Simulation summary

Formula & System & Method & Remark & Result \\
\hline
clean Al(100) + 18.9 F/nm² & recoil ejection of F from the surface, PKA: F with 1 F–Al bond to the surface, depth from topmost atom: 0.01 Å, direction: outward normal, cell: 1.27 nm², temperature: 0 K & r2SCAN molecular dynamics & not checked against measurements & outward kinetic energy left to the F once it has escaped (estimated after a recoil of 9.075 eV) 0.20 eV; outward kinetic energy left to the F once it has escaped (estimated after a recoil of 10.41 eV) 1.95 eV \\
clean TiN(100) after replacing N with 3 F at 1.4 nm⁻² & recoil ejection of F from the surface, F atom 2.01 Å below the topmost atom, with 5 F-Ti bonds to the surface, recoil along the outward surface normal, 0.71 nm² cell, 0 K & r2SCAN molecular dynamics & not checked against measurements & outward kinetic energy left to the F once it has escaped (estimated after a recoil of 9.946 eV) 0.12 eV; outward kinetic energy left to the F once it has escaped (estimated after a recoil of 10.73 eV) 1.40 eV; outward kinetic energy left to the F once it has escaped (estimated after a recoil of 11.32 eV) 2.25 eV; outward kinetic energy left to the F once it has escaped (estimated after a recoil of 11.94 eV) 3.02 eV \\